Computed values

the reaction Al(CH3)Cl* → Al(CH3)* + Cl* on Al/Sc-terminated Al3Sc(111); RPBE//rev-vdW-DF2 (remark: this method puts whole depositions too far uphill); reaction energy at infinite separation of the adsorbed species: 0.07 eV
elementary step SiH(CH₃)₃* + * → SiH(CH₃)₂* + CH₃* on Ni(111); RPBE//rev-vdW-DF2 (remark: not checked against measurements); reaction energy at infinite separation of the adsorbed species: -0.37 eV
loss of one F ligand from Al(CH₃CH(CH₂)CH₃)F₂* to form Al(CH₃CH(CH₂)CH₃)F* + F* on γ-TiAl(110) (Al-terminated); rev-vdW-DF2 (remark: this method puts whole depositions too far uphill); reaction energy at infinite separation of the adsorbed species: 0.43 eV
Ir(111) with 3.9 F/nm² on the terrace, etch step *IrF + *F → IrF2(g) (the Ir is an adatom, and takes F from the terrace), surface unit cell of 1.02 nm²; r²SCAN+rVV10 (remark: not checked against measurements; the open-shell product is less sure); energy change of reaction through to fully separated products: 4.40 eV; desorption energy of the gaseous product relative to its most stable adsorbed state found: 3.88 eV
SiIN(C(CH₃)(NCH₃))(CH₃)* → Me-amd* + SiI* on Ni-terminated δ-Ni₂Si(100) (b < a < c), Me-amd: N,N'-dimethylacetamidinate; RPBE//rev-vdW-DF2 (remark: not checked against measurements; an adsorbate has partly split; a bond is so stretched that an adsorbate may be little more than its pieces); reaction energy at infinite separation of the adsorbed species: 0.13 eV
amorphous WO3 with 4.1 OH per nm² (a model of tungsten's native oxide), reaction RuCpEt(CO)2 → Ru(C5H5)(CO)2* + Et* (RuCpEt(CO)2 = dicarbonyl(cyclopentadienyl)(ethyl)ruthenium), 1.46 nm² cell; rev-vdW-DF2//r²SCAN+rVV10 (remark: not checked against measurements; one patch of a glass that a learned potential made); final-state energy with products adsorbed, relative to reactants at infinite separation: 0.20 eV
amorphous Hf2Si2O5N2, reaction Hf-O + HF → Hf-F + H-O of one molecule with one Hf-O bond, at one 2.04 Å bond picked for a low transition state, with the attacked Hf bonded to 2 N and 3 O, and the leaving O to 3 Hf at angles of 100° and 143° to the bond; r²SCAN+rVV10 (remark: this method missed its lab check on reaction energies; a learned potential made the glass; the search is unsure in glasses with a metal; the attacked bond doesn't fully break); ΔE_rxn (vs. free molecule + empty glass, negative = favourable): -1.12 eV
*Si(CH₃)(OC(CF₃)(CHC(CF₃)(O))) → *SiOC(CF₃)(CHC(CF₃)(O)) + *CH₃ step on copper (111); rev-vdW-DF2 (remark: not checked against measurements); reaction energy at infinite separation of the adsorbed species: 1.26 eV
Ta(HBr)(NH₂)Br₂* decomposition to Ta(NH₂)Br₂* and HBr* over the N-terminated (101̄1) facet of epsilon-TaN; RPBE//rev-vdW-DF2 (remark: this method puts whole depositions too far uphill); reaction energy at infinite separation of the adsorbed species: -0.50 eV
elementary step NH* + O* → OH* + N* on NiAl(110) with mixed Al/Ni termination; optB88-vdW//rev-vdW-DF2 (remark: not checked against measurements); reaction energy at infinite separation of the adsorbed species: 0.89 eV
Ti(NH)Cl₄(ads) → Ti(NH)Cl₃(ads) + Cl(ads) on TiN(100) with mixed N/Ti termination; optB88-vdW//rev-vdW-DF2 (remark: this method puts whole depositions too far uphill); reaction energy at infinite separation of the adsorbed species: -0.75 eV
methylated amorphous SiO₂ as a model for SiOCH, with 2.8 Si–CH₃ nm⁻² and 1.4 OH nm⁻², reaction O-H* + Ru(EtCp)2 → O-Ru(EtCp)* + EtCpH (Ru(EtCp)2 = bis(ethylcyclopentadienyl)ruthenium), 1.45 nm² surface unit cell; r²SCAN+rVV10 (remark: not checked against measurements; one patch of a glass that a learned potential made; the slab may have a lower form); final-state energy with products adsorbed, relative to reactants at infinite separation: 0.25 eV; reaction energy from the separated reactants to the separated products: 1.98 eV; desorption energy of the gaseous by-product: 1.73 eV
Langmuir-Hinshelwood step O* + C5H5* → OH* + cyclo[CCHCHCHCH]* on the (0001) facet of Co; optB88-vdW//rev-vdW-DF2 (remark: not checked against measurements); reaction energy at infinite separation of the adsorbed species: 0.95 eV
Cl* + H₂O* → OH* + HCl* on Si-terminated CoSi₂(111); r²SCAN+rVV10//rev-vdW-DF2 (remark: not checked against measurements); reaction energy at infinite separation of the adsorbed species: 0.51 eV
amorphous Si₃N₄, surface groups: 4.3 NH₂/nm² + 4.3 NH/nm², reaction [C2H3O2]* + Mo(PhEt)2 → [C2H3O2]Mo(PhEt)* + PhEt (Mo(PhEt)2 = bis(ethylbenzene)molybdenum) at a full inhibitor layer of acetic acid (bound by AcOH + NH2* → C2H3O2* + NH3; 4.3 per nm²), 1.16 nm² surface unit cell; HSE06-D3(BJ)//r²SCAN+rVV10 (remark: not checked against measurements; its edge-sharing tetrahedra may be unusually reactive; one patch of a glass that a learned potential made; the slab has a lower form); final-state energy with products adsorbed, relative to reactants at infinite separation: 0.98 eV; reaction energy from the separated reactants to the separated products: 0.56 eV
elementary step N(CH₃)₂* + N₂H₄* → HN(CH₃)₂* + NH₂NH* on Hf/N-terminated HfN(100); r²SCAN+rVV10//rev-vdW-DF2 (remark: not checked against measurements; the program warned about an electronic state); reaction energy at infinite separation of the adsorbed species: -0.30 eV
Mo(321): cyclo[CCHCH(O)CHCH]* → cyclo[CCCH(O)CHCH]* + H*; RPBE//rev-vdW-DF2 (remark: not checked against measurements); reaction energy at infinite separation of the adsorbed species: -0.97 eV
monolayer h-BN, etch step ClF3(g) → ClF2 (near the surface, with no covalent bond to it) + F (on 1 B), where the ClF2 is held as an anion (ClF3 breaking its Cl-F bond), 1.35 nm² supercell; HSE06-D3(BJ)//r²SCAN+rVV10 (remark: not checked against measurements; its electronic state is in doubt); product energy relative to the separated reactants: 0.67 eV
TiBr₃* → TiBr₂* + Br* on the Si-terminated C54-TiSi₂(111) surface; r²SCAN+rVV10//rev-vdW-DF2 (remark: this method puts whole depositions too far uphill); reaction energy at infinite separation of the adsorbed species: -0.09 eV
the reaction Co(CO)2* → Co(CO)* + CO* on Co/Si-terminated CoSi(100) precovered with 8.5 SiCl per nm², 1.17 nm² cell; rev-vdW-DF2 (remark: this method puts whole depositions too far uphill; the layer rearranges into a higher form than its reference, and a lower one may exist; the search may have missed a lower arrangement of the layer); reaction energy at infinite separation of the adsorbed species: -1.08 eV
SiH₂I(ads) → SiH₂(ads) + I(ads) on NiSi(010) (Ni/Si termination, b < a < c); r²SCAN+rVV10//rev-vdW-DF2 (remark: not checked against measurements); reaction energy at infinite separation of the adsorbed species: -1.07 eV
amorphous phase of ZrSiO₄, reaction Zr-O + H2O → Zr-OH + H-O of one molecule with one Zr-O bond, mean value for 3 representative bonds; PBE0-D3(BJ) on r²SCAN+rVV10 geometries (remark: the same calculation in r2SCAN+rVV10 missed its lab check on reaction energies; a learned potential made the glass; the search is unsure in glasses with a metal; at some sites the attacked bond doesn't fully break; at some sites it includes a lasting rearrangement of the glass); ΔE_rxn (vs. free molecule + empty glass, negative = favourable): 0.66 eV
elementary step MoO₂Cl₂(ads) + Si(ads) → MoO₂Cl(ads) + SiCl(ads) on tetragonal MoSi₂(112) with Si termination; optB88-vdW//rev-vdW-DF2 (remark: this method puts whole depositions too far uphill; the surface itself rearranges); reaction energy at infinite separation of the adsorbed species: -0.38 eV
the reaction CHCCHCCH* → CHCCHCC* + H* on Ru(0001); RPBE//rev-vdW-DF2 (remark: not checked against measurements); reaction energy at infinite separation of the adsorbed species: 0.11 eV